First-principles data

compound, system, functional, remark, result
thermal ALD cycle Ru(chd)(CO)₃ / purge / (CH₃)₃CNH₂ / purge for Ru on Ru(0001), "doses: 10 Pa for 2 s then 100 Pa for 10 s, with 5 s purges, chd: 1,3-cyclohexadiene", a mean-field microkinetic model on RPBE//rev-vdW-DF2 (worse than guessing on published processes), "this model missed its lab check; the model has no sink for the precursor's carbon, so any that stays limits growth; unlimited, CVD-like growth from an endless supply of gas, with solid C favoured", net number of Ru atoms deposited per unit area per cycle at 100 °C 0.80 atoms/nm²; net number of Ru atoms deposited per unit area per cycle at 200 °C 150 atoms/nm²; net number of Ru atoms deposited per unit area per cycle at 300 °C 2200 atoms/nm²; net number of Ru atoms deposited per unit area per cycle at 400 °C 1800 atoms/nm²
gaseous Ir(CO)3(NO)⁻, "doublet, anion of: tricarbonyl(nitrosyl)iridium", ωB97X-D3(BJ), -, stockholder (Hirshfeld) charge on Ir -0.10 e; Hirshfeld partial charge on each coordinated CO -0.21 e; Hirshfeld charge on the nitrosyl ligand -0.28 e; net Hirshfeld spin population at the Ir site -0.05; minimum stockholder (Hirshfeld) spin population summed over C and O of one carbonyl ligand -0.02; highest Hirshfeld spin population on one carbonyl ligand 0.06
"bilayer-stepped 4H-SiC(000-1), otherwise H-saturated", "reaction SiH2Cl2(g) → SiH2Cl* + Cl* (dissociative adsorption; SiH2Cl goes to the C atom and Cl to the Si atom) at an atom of a step's edge and a top atom bonded to it (bare Si and bare C), A = 2.62 nm² per surface cell", r2SCAN+rVV10, not checked against measurements, "ΔE_ads before reaction (negative if bound) -0.49 eV; reaction energy ΔE, separated reactants → product -3.37 eV"
amorphous TiO₂ with 4.1 OH/nm², "reaction O-H* + MoO2Cl2 → O-MoO2Cl* + HCl at a full inhibitor layer of butylphosphonic acid (bound by BuPO3H2 + OH* → PC4H10O3* + H2O; 3.4 per nm²), less one molecule per cell,, A = 1.46 nm² per cell", optB88-vdW//r2SCAN+rVV10, not checked against measurements; one patch of a glass that a learned potential made; the reference layer relaxed to a lower form; the separated products may be too high, "ΔE, separated reactants → separated products 1.00 eV"